r2SCAN gives cubic Pt7Sb (platinum antimonide) (space group Fm-3m, cubic) a bulk modulus K of 239 GPa.

r2SCAN predicts that cubic Fe-Zn compound FeZn7 (space group Fm-3m, cubic) has a bulk modulus K of 102 GPa.

r2SCAN predicts that monoclinic AgSrP2O7 (space group P21/c, monoclinic) has a bulk modulus K of 63 GPa.

r²SCAN+rVV10 gives monoclinic ordered SrTe0.25Se0.75 (space group P2/c, monoclinic) a bulk modulus K of 44 GPa.